First-principles data

At the DFT-r2SCAN level, GaP3N6 (Fdd2) shows a calculated band gap E$_g$ of 3.6 eV.

At the DFT-r2SCAN level, cubic CoScI (F-43m) shows a calculated band gap E$_g$ of 0.0 eV.

At the DD-RSH-CAM with spin-orbit coupling level, Sb2S5 (P21) shows a calculated band gap E$_g$ of 2.7 eV.

According to G0W0 with spin-orbit coupling, tetragonal ZnBeS$_2$ (I-42d) has a calculated band gap E$_g$ of 4.7 eV.

According to DFT-PBEsol, tetragonal Rb$_3$Zn$_4$As$_4$Br (P4/mmm) has a calculated band gap E$_g$ of 0.0 eV.

At the DFT-HSE06 level, Li3ScTiV3Co5Ge5 (Cm) shows a calculated band gap E$_g$ of 1.4 eV.

According to r2SCAN+rVV10, In2C3Te3 (P-3m1) has a calculated band gap E$_g$ of 0.1 eV.

According to DFT-HSE06, wurtzite InN (P63mc) has a calculated band gap E$_g$ of 0.7 eV. Experimentally, it has a band gap of 0.7 eV (approximate).

According to DFT-HSE06, cubic CoIr$_2$S$_4$ (Fd-3m) has a calculated band gap E$_g$ of 1.4 eV.

According to DFT-HSE06, orthorhombic BaGe$_2$PN$_5$ (P2$_1$2$_1$2$_1$) has a calculated band gap E$_g$ of 4.1 eV.

At the DFT-HSE06 level, ScNb3O6 (R-3c) shows a calculated band gap E$_g$ of 1.9 eV.

At the DFT-r2SCAN level, orthorhombic YRuBe$_2$B$_2$ (Pbam) shows a calculated band gap E$_g$ of 0.0 eV.

At the DFT-HSE06 level, Ba2RuO5 (I4mm) shows a calculated band gap E$_g$ of 2.0 eV.

At the r2SCAN+rVV10 level, cubic LiNiAl$_2$ (Fm-3m) shows a calculated band gap E$_g$ of 0.0 eV.

According to DFT-r2SCAN, tetragonal K$_2$TaSbO$_6$ (P4/mmm) has a calculated band gap E$_g$ of 1.4 eV.

According to r2SCANh, Ba2AgBiTi4O12 (Amm2) has a calculated band gap E$_g$ of 3.5 eV.